{"formula": "La4FeGa3O12", "sg": "P-1", "xc": "r2SCAN+U", "electrons per atom (filled shells, Ga 4s)": 0.5, "band centre from the valence band top (filled shells, Ga 4s) [eV]": -6.30, "electrons per atom (filled shells, Ga 4p)": 0.7, "band centre from the valence band top (filled shells, Ga 4p) [eV]": -4.02, "electrons per atom (filled shells, O 2p)": 4.9, "band centre from the valence band top (filled shells, O 2p) [eV]": -2.36}
{"formula": "CoCmO3", "sg": "R-3c", "xc": "r2SCAN+U", "electrons per atom (filled shells, O 2p)": 4.9, "band centre from the valence band top (filled shells, O 2p) [eV]": -3.06}
{"formula": "Ga2Sn2Se5", "sg": "Pna21", "xc": "r2SCAN+rVV10", "electrons per atom (filled shells, Se 4p)": 4.5, "band centre from the valence band top (filled shells, Se 4p) [eV]": -2.67}
{"formula": "Mg5Pt6Ga", "sg": "Immm", "xc": "DFT-r2SCAN", "electrons per atom (filled shells, Pt 5d)": 9.3, "band centre from the Fermi level (filled shells, Pt 5d) [eV]": -3.52, "electrons per atom (filled shells, Ga 4s)": 1.3, "band centre from the Fermi level (filled shells, Ga 4s) [eV]": -7.47, "electrons per atom (filled shells, Ga 4p)": 2.6, "band centre from the Fermi level (filled shells, Ga 4p) [eV]": -4.45}
{"formula": "Li2SrHfCl8", "sg": "P-1", "xc": "r2SCAN+rVV10", "electrons per atom (filled shells, Hf 5d)": 2.4, "electrons per atom (filled shells, Cl 3p)": 5.6, "band centre from the valence band top (filled shells, Cl 3p) [eV]": -1.49}
{"formula": "C12H10CdN6O3", "sg": "P-1", "xc": "r2SCAN+rVV10", "electrons per atom (filled shells, Cd 4d)": 10, "band centre from the valence band top (filled shells, Cd 4d) [eV]": -5.90, "electrons per atom (filled shells, C 2p)": 2.7, "band centre from the valence band top (filled shells, C 2p) [eV]": -4.75, "electrons per atom (filled shells, O 2p)": 4.8, "band centre from the valence band top (filled shells, O 2p) [eV]": -2.93}
{"formula": "Ra2Cu2NpS5", "sg": "C2/m", "xc": "DFT-r2SCAN", "electrons per atom (filled shells, Cu 3d)": 9.7, "band centre from the valence band top (filled shells, Cu 3d) [eV]": -1.93, "electrons per atom (filled shells, Np 6d)": 2.4, "electrons per atom (filled shells, Np 5f)": 4.0, "band centre from the valence band top (filled shells, Np 5f) [eV]": -1.07, "electrons per atom (filled shells, S 3p)": 5.0}
{"formula": "potassium hexafluorogallate", "sg": "R-3", "xc": "DFT-r2SCAN", "electrons per atom (filled shells, K 3p)": 6.0, "band centre from the valence band top (filled shells, K 3p) [eV]": -9.41, "electrons per atom (filled shells, Ga 4s)": 0.4, "band centre from the valence band top (filled shells, Ga 4s) [eV]": -4.15, "electrons per atom (filled shells, Ga 4p)": 0.6, "band centre from the valence band top (filled shells, Ga 4p) [eV]": -2.31}
{"formula": "ScZr2NbZn8", "sg": "R3m", "xc": "DFT-r2SCAN", "electrons per atom (filled shells, Zn 3d)": 9.9, "band centre from the Fermi level (filled shells, Zn 3d) [eV]": -7.38}
{"formula": "BaRuZnP", "sg": "P4/nmm", "xc": "DFT-r2SCAN", "electrons per atom (filled shells, Ba 5p)": 6.0, "band centre from the Fermi level (filled shells, Ba 5p) [eV]": -14.11, "electrons per atom (filled shells, Ru 4d)": 7.6, "band centre from the Fermi level (filled shells, Ru 4d) [eV]": -2.87, "electrons per atom (filled shells, Zn 3d)": 10, "band centre from the Fermi level (filled shells, Zn 3d) [eV]": -7.20}
{"formula": "Ba3Rh(CN)3", "sg": "P63/m", "xc": "DFT-r2SCAN", "electrons per atom (filled shells, Ba 5p)": 5.9, "band centre from the valence band top (filled shells, Ba 5p) [eV]": -14.04, "electrons per atom (filled shells, Rh 4d)": 8.1, "band centre from the valence band top (filled shells, Rh 4d) [eV]": -3.31, "electrons per atom (filled shells, C 2p)": 2.7, "band centre from the valence band top (filled shells, C 2p) [eV]": -5.85}
{"formula": "Fr2LiLaI6", "sg": "Fm-3m", "xc": "r2SCAN+rVV10", "electrons per atom (filled shells, La 5d)": 1.8, "electrons per atom (filled shells, La 4f)": 0.2, "band centre from the valence band top (filled shells, La 4f) [eV]": -0.75, "electrons per atom (filled shells, I 5p)": 5.5, "band centre from the valence band top (filled shells, I 5p) [eV]": -1.18}